GaTaO4 in I41md, (100) surface, 9.8 Å film by HSE06 => electron affinity 4.96 eV